Computed values

Q: What does MACE-MPA-0 (machine-learned potential) give for tetragonal Hf<sub>3</sub>O<sub>10</sub>Sr<sub>4</sub> (space group I4/mmm, #139) (remark: without LO-TO splitting)?
A: The highest zone-center phonon frequency is 769 cm⁻¹.

Task: estimate the r2SCAN+D3(BJ) result for triclinic C<sub>28</sub>H<sub>30</sub>O<sub>2</sub>S<sub>2</sub> (space group P-1, #2) (at 2 GPa) (remark: without LO-TO splitting).
Answer: highest zone-center phonon frequency 3219 cm⁻¹

Q: What does PET-OMAD-S (machine-learned potential) give for SrAg4Sn (space group F-43m) (remark: without LO-TO splitting)?
A: The highest zone-center phonon frequency is 209 cm⁻¹.

Task: estimate the PET-MAD-S 1.6 (machine-learned potential) result for rhombohedral Ga<sub>3</sub>HfZn<sub>3</sub> (space group R-3m, #166) (remark: without LO-TO splitting).
Answer: highest zone-center phonon frequency 231 cm⁻¹

Task: estimate the DFT (PBEsol) result for tetragonal Al<sub>2</sub>Ir<sub>3</sub>Ta (space group P4/mmm, #123) (remark: without LO-TO splitting).
Answer: highest zone-center phonon frequency 418 cm⁻¹

Task: estimate the PET-OMat-S (machine-learned potential) result for orthorhombic BaClCs<sub>2</sub>I<sub>3</sub> (space group Immm, #71) (remark: without LO-TO splitting).
Answer: highest zone-center phonon frequency 208 cm⁻¹

Task: estimate the DFT (PBEsol) result for V3C2 (space group Cmcm) (remark: without LO-TO splitting).
Answer: highest zone-center phonon frequency 801 cm⁻¹

Q: What does DFT (r2SCAN) give for half-Heusler CuMgSb (remark: without LO-TO splitting)?
A: The highest zone-center phonon frequency is 213 cm⁻¹.

Q: What does PET-MAD-S 1.6 (machine-learned potential) give for rhombohedral Al<sub>3</sub>GaP<sub>7</sub>Y<sub>3</sub> (space group R3m, #160) (remark: without LO-TO splitting)?
A: The highest zone-center phonon frequency is 450 cm⁻¹.

Q: What does PET-MAD-S 1.6 (machine-learned potential) give for La2Pd2O7 (space group Fd-3m) (remark: without LO-TO splitting)?
A: The highest zone-center phonon frequency is 544 cm⁻¹.

Q: What does PET-OMat-S (machine-learned potential) give for triclinic Ga<sub>2</sub>MnS<sub>2</sub>Se<sub>2</sub> (space group P1, #1) (remark: without LO-TO splitting)?
A: The highest zone-center phonon frequency is 318 cm⁻¹.

Task: estimate the MACE-MPA-0 (machine-learned potential) result for tetragonal Fe<sub>6</sub>GeZn (space group P4/mmm, #123) (remark: without LO-TO splitting).
Answer: highest zone-center phonon frequency 245 cm⁻¹